We ran PBE0-D3(BJ)/SMD//B3LYP-D4 with 12 explicit outer waters on the ligand substitution [Y(H$_{2}$O)$_{8}$]³⁺ + C$_{5}$H$_{7}$O$_{2}$⁻ → [Y(C$_{5}$H$_{7}$O$_{2}$)(H$_{2}$O)$_{6}$]²⁺ + 2 H$_{2}$O in water (ligand, in any protonation state: acetylacetonate) (remark: the same calculation in ωB97M-V/SMD missed its lab check; the method's mean absolute error on like measurements is 2.2 log units) and found that its log₁₀ K$_{bind}$ (25 °C) is 9.3.
We ran harmonic transition-state theory on optB88-vdW//rev-vdW-DF2 on the surface reaction C$_{2}$H$_{5}$* + O* ⟶ CH$_{3}$CH* + OH* on the Mo(110) slab (remark: the same calculation in rev-vdW-DF2 missed its lab check on barriers) and found that its log10 of the forward rate constant in site⁻¹ s⁻¹ at 200 °C and unit coverages is -0.7, its log10 of the forward rate constant in site⁻¹ s⁻¹ at 300 °C and unit coverages is 1.7, its log10 of the forward rate constant in site⁻¹ s⁻¹ at 400 °C and unit coverages is 3.4 and its base-10 logarithm of the per-site reverse rate constant in s⁻¹ at 300 °C and unit coverages is 8.2.